Simulation summary

Calculations on interstitial N at the coincidence interface of RuAl(110) with N-terminated TiN(111) (most stable solute position, Γ = 1/1.64 atoms/nm², 13:21 interface supercell, twisted by 11.3°, TiN lattice strained 1.7% and -1.2%) with r2SCAN meta-GGA (remark: an idealized interface, with no sites tried inside the TiN) yield a d$_{min}$(N-Al) at the N solute of 1.86 Å, a d$_{min}$(N-Ru) at the N solute of 2.06 Å, a Bader charge on the N solute atom of -1.73 e, a Hirshfeld magnetic moment on the N solute atom of 0.00 μ_B and a site volume of the N solute from Voronoi tessellation of 8.4 Å3.